Calculated properties

gaseous ZrCpMe, name: (cyclopentadienyl)(methyl)zirconium by PBE0-D3(BJ)//ωB97X-D3(BJ) (remark: not checked against measurements) => ionisation energy (vertical) 5.92 eV, adiabatic ionization potential 5.74 eV, E(neutral) − E(anion) with both at the neutral equilibrium geometry 0.48 eV
amorphous-phase InGaZnO<sub>4</sub>, O atom (neighbours Ga at 1.91 Å (which has 3 O), Zn at 2.02 Å (4 O), Zn at 2.07 Å (4 O), Zn at 2.08 Å (4 O); 2.74 Å from the defect) at an O vacancy (charge 0; the missing O was bonded to 2 Ga and 1 Zn; nearest metals Ga at 1.4 Å, Ga at 1.5 Å, Zn at 2.8 Å, In at 2.9 Å and In at 3.4 Å) by DFT (r2SCAN) (remark: such values missed their lab check; a learned potential made the glass; includes a lasting rearrangement of the glass) => ¹⁷O C_Q -3.11 MHz, EFG asymmetry parameter η 0.73
HfCl<sub>4</sub>/Ge(100)-(2×1)-H (one H bonded to each dimer atom), molecularly adsorbed at 0.78 per nm² by rev-vdW-DF2//r2SCAN+rVV10 (remark: not checked against measurements) => energy of adsorption, negative when adsorption is favorable -0.46 eV
clean (0001) surface of ruthenium, N atom (bonded to C and N, and to Ru of the surface) of intact adsorbed 1,2,4-triazole, areal coverage of 0.99 per square nanometer by r2SCAN+rVV10 => length of the N–C bond 1.36 Å, d_N-N 1.45 Å, adsorbate–surface N–Ru bond length 2.18 Å, height along the surface normal, measured from the adsorbate-free slab's topmost heavy atom 2.1 Å
monoclinic (P21/c) ZrO2 with La on 6.25% of the cation sites, Ti on 3.12% of the cation sites and compensating vacancies on 1.56% of the O sites, stress-free, one quasi-random Zr29La2TiO63 cell by DFT (PBEsol) (remark: not checked against measurements) => short lattice constant of the pseudocubic cell 5.175 Å, intermediate pseudocubic lattice parameter 5.229 Å, longest pseudocubic lattice constant 5.308 Å
Ruddlesden–Popper (RP) compound Sr<sub>3</sub>Ti<sub>2</sub>O<sub>7</sub>, (001) epilayer, in-plane strain -1%, space group I4/mmm, Ruddlesden-Popper prototype axes a ≤ b, monodomain, strain clamped, T = 0 K by r2SCAN+rVV10 with PBEsol's Born charges and ε∞ (remark: this method missed its lab check) => mean static dielectric constant ε<sub>0</sub> 63.9, out-of-plane static κ 30.8, static dielectric constant along a 80.4, total (electronic + ionic) dielectric constant along b 80.4, static permittivity parallel to the c axis 30.8
amorphous Si<sub>3</sub>N<sub>4</sub> with NH<sub>2</sub> and NH surface densities of 4.3 and 4.3 nm⁻², etch step (*N)3Si(NH2) + HF(g) + H2O(g) → (*N)3SiF + H2O(g) + NH3(g) (HF replacing NH2, with H2O as the proton's relay), at the silicon atom originally bound to nitrogen at 1.72, 1.75, 1.77 and 1.77 Å, with the 1.72 Å bond being cleaved, 1.16 nm² slab model by r2SCAN+rVV10 (remark: this method missed its lab check on barriers; a barrierless path may exist; a higher saddle may lie on the way; its edge-sharing tetrahedra may be unusually reactive; one patch of a glass that a learned potential made; one site of one small amorphous model; the saddle covers only a later part of the step; the saddle covers only part of the step; the surface is metastable, as it has a lower form) => reverse barrier from the adsorbed products 1.31 eV
gas-phase ion-pair formation e⁻ + MoO2(Me-amd)2 → MoO2(Me-amd)⁺ + Me-amd⁻ + e⁻, Me-amd: N,N'-dimethylacetamidinato by B2GP-PLYP-D3(BJ)//ωB97X-D3(BJ) (remark: not checked against measurements) => thermochemical threshold at 0 K 8.50 eV
sapphire (alumina), complex formed by carbon on the oxygen site and an oxygen vacancy (C<sub>O</sub>–V<sub>O</sub>), ground-state configuration along the migration path by DFT (r2SCAN) (remark: a rival form or path lies close; not checked against measurements) => relaxation volume in charge state 0 8.1 Å3
gas-phase reaction GaH2(CF3) → GaH(CF3) + H by a collision-limit estimate on ωB97M(2)//PBE0-D3(BJ) (remark: not checked against measurements) => log10 of an upper bound on the high-pressure rate constant in s⁻¹ at 200 °C -20.8, log10 of an upper bound on the high-pressure rate constant in s⁻¹ at 300 °C -14.2, log10 of an upper bound on the high-pressure rate constant in s⁻¹ at 400 °C -9.6
t-phase Hf<sub>0.5</sub>Zr<sub>0.5</sub>O<sub>2</sub> (P42/nmc) with 6.25% Y (cation-site basis) and 1.56% compensating O vacancies (O-site basis), epitaxially strained to the (111) plane of the polar phase at -2% biaxial strain, in its own lowest-energy orientation, single Hf<sub>15</sub>Zr<sub>15</sub>Y<sub>2</sub>O<sub>63</sub> SQS by DFT (LDA) (remark: not checked against measurements; the tetragonal cell is distorted, and is tetragonal only on average) => short lattice constant of the pseudocubic cell 5.017 Å, intermediate pseudocubic lattice parameter 5.026 Å, longest pseudocubic lattice constant 5.108 Å
Mn substituting for Ru at the Σ5 (310)[001] symmetric tilt grain boundary in CsCl-type RuAl, substituting for Ru 1.2 Å from the boundary plane, one solute atom per 0.84 nm² by DFT (r2SCAN) (remark: not checked against measurements) => energy of the segregated solute minus that of the solute on a substitutional site in bulk RuAl 0.41 eV
Ag single atom on divacancy-defective freestanding h-BN monolayer by rev-vdW-DF2 on r2SCAN+rVV10 geometries (remark: the same calculation in r2SCAN+rVV10 missed its lab check) => E<sub>ads</sub> at the most favorable site, referenced to the isolated atom, positive for binding 4.11 eV, E<sub>TS</sub> (through-sheet penetration, free atom = 0) -3.95 eV, energy of the most strongly bound site measured from the adatom state on the pristine sheet -3.93 eV, energy of the penetration transition state referenced to the adatom on the pristine sheet -3.77 eV
product complex of the gas-phase ligand exchange Ta((CH3)3CN)(N(CH3)2)3 + Si2H6 → TaH((CH3)3CN)(N(CH3)2)2 + CH3N(CH3)SiH2SiH3, total electron spin 0 by PBE0-D3(BJ)//ωB97X-D3(BJ) (remark: not checked against measurements) => enthalpy minus the summed enthalpies of the isolated reactants, all at 298 K -0.2 kJ/mol
B2 NiAl in Pm-3m, Hf on Al's site by DFT (r2SCAN) (remark: not checked against measurements) => relaxation volume 9.3 Å3, slope of the defect formation energy versus biaxial strain in the (001) plane (tensile positive) -74 meV/%, strain derivative of the defect formation energy under uniaxial tension along [100] -23 meV/%
one Pt atom on free-standing monolayer 1H-NbS2 with one S vacancy in the upper face, where it lands from below by rev-vdW-DF2 => Bader effective charge of Pt, positive for electron loss -0.14 e, Hirshfeld spin population of Pt, N↑ − N↓ 0.00 μ_B, total magnetization 0 μ_B, minimum Pt–S distance 2.26 Å, minimum Pt–Nb distance 2.71 Å
the reaction TiI4* + H* → TiI3* + HI* on Al-terminated γ-TiAl(110) by rev-vdW-DF2 (remark: this method puts whole depositions too far uphill; an adsorbed state has a lower form, perhaps behind a barrier) => reaction energy with each species adsorbed separately 0.27 eV
3-atom W nanocluster on a single-layer 1T-HfS<sub>2</sub> nanosheet, unreacted on the surface by r2SCAN+rVV10 (remark: this method missed its lab check; rests on an intact structure that is metastable against reacting with the surface) => energy of the heaped or upright form less the flat-lying form -0.39 eV
the aqueous cleavage of the Si-O bond of Si(OSiH3)2(OCH3)-OSiH3 (a cluster model of SiO2) by water, 3 further explicit waters, in pure water, associative path by PBE0-D3(BJ)/SMD//B3LYP-D4 (remark: this method missed its lab check; the change with temperature is unreliable) => lg(k/s⁻¹) per bond from Eyring theory in pure H2O at 80 °C -1.1, lg(k/s⁻¹) per bond from Eyring theory in pure H2O at 160 °C -0.4
gas-phase electron-impact dissociative ionization e + FeCl(CO) → FeCl⁺ + CO + 2e by CCSD(T)//ωB97X-D3(BJ) (remark: not checked against measurements) => thermochemical threshold at 0 K 9.57 eV
AlN(0001) with 3/4 ML of F (1 ML = one per top-layer Al atom), surface F atom (bonded to Al, and to Si of the adsorbate; level with the adsorbate-free surface's top heavy atom) beside reacted SiCl4 (split into Cl3Si (on F) and Cl (on Al)), areal coverage of 1.00 per square nanometer by r2SCAN+rVV10 (remark: the slab has an unscreened polarization field; other products may be lower) => length of the F–Al bond 1.90 Å, distance from surface F to the bonded Si atom of the adsorbate 1.66 Å
SiCl adsorbed on Si-precovered Mo(110) with 16.9 Si atoms per nm², 1.12 nm² of surface per periodic cell by optB88-vdW//rev-vdW-DF2 (remark: the same calculation in rev-vdW-DF2 missed its lab check on clean surfaces; the surface itself rearranges; an adsorbed state may be short-lived) => change in adsorption energy relative to the clean surface (positive = weaker binding) 1.30 eV
tetragonal (P42/nmc) phase of Hf<sub>0.5</sub>Zr<sub>0.5</sub>O<sub>2</sub> with cation-site V on 12.5% of cation sites and anion-site N on 6.25% of anion sites, 0 GPa, Hf<sub>14</sub>Zr<sub>14</sub>V<sub>4</sub>O<sub>60</sub>N<sub>4</sub> quasirandom supercell, single configuration by r2SCAN+rVV10 (remark: not checked against measurements; the tetragonal cell is distorted, and is tetragonal only on average) => bulk modulus (Voigt–Reuss–Hill average) 155 GPa, polycrystalline shear modulus in the Hill approximation 45 GPa
decomposition of surface-bound SiHN(CH<sub>3</sub>)<sub>2</sub> to N(CH<sub>3</sub>)<sub>2</sub>* and SiH* on Ru/Si-terminated CsCl-type RuSi (110) by optB88-vdW//rev-vdW-DF2 (remark: not checked against measurements) => reaction energy with each species adsorbed separately 0.99 eV
the reaction MoO2(NH3)Br2* → MoO2(HBr)(NH2)Br* on Mo/N-terminated β-Mo2N(001) by optB88-vdW//rev-vdW-DF2 (remark: this method puts whole depositions too far uphill) => reaction energy with each species adsorbed separately 1.36 eV
RuH(CO)<sub>3</sub> + CO dissociation channel of the isolated RuH(CO)<sub>4</sub> molecule by ωB97M-V//ωB97X-D3(BJ) (remark: not checked against measurements) => 0 K bond dissociation energy 1.26 eV
atomic I adsorbed on bare Cu(111), coverage 1.14 per nm² by RPBE (remark: the same calculation in r2SCAN+rVV10 missed its lab check) => energy of adsorption, negative when adsorption is favorable -2.32 eV, adsorption energy per half I2 molecule consumed, free I2 as reference -1.32 eV
gaseous WF2Cl2, name: dichlorodifluorotungsten by ωB97M-V//ωB97X-D3(BJ) => ground-state 2S + 1 value 3
Ta in Im-3m, interstitial Ag by optB86b-vdW on r2SCAN geometries (remark: not checked against measurements) => dissolution energy of Ag, referenced to bulk Ag 5.43 eV
gas-phase ion-pair formation e⁻ + SnH2(NMe3) → SnH(NMe3)⁺ + H⁻ + e⁻ by CCSD(T)//ωB97X-D3(BJ) (remark: not checked against measurements) => thermochemical threshold at 0 K 7.89 eV
gaseous WS3, name: tungsten trisulfide by binary-encounter-Bethe (BEB) theory on Hartree-Fock orbitals with an ωB97M-V threshold (remark: not checked against measurements; Hartree-Fock's electronic state may differ from DFT's) => k<sub>iz</sub> (Maxwellian, T<sub>e</sub> = 2 eV) 6.8e-16 m³/s, k<sub>iz</sub> (Maxwellian, T<sub>e</sub> = 3 eV) 5e-15 m³/s, k<sub>iz</sub> (Maxwellian, T<sub>e</sub> = 5 eV) 2.9e-14 m³/s, k<sub>iz</sub> (Maxwellian, T<sub>e</sub> = 10 eV) 1.3e-13 m³/s
hexagonal molybdenum phosphide in P-6m2, interstitial hydrogen diffusion, highest saddle point on the [001] migration path, H adjacent to 2 P and 2 Mo by DFT (r2SCAN) => ħω of H (softer of two modes perpendicular to the path, fixed host) 98 meV, higher vibrational energy ħω of H perpendicular to the migration path (host atoms fixed) 155 meV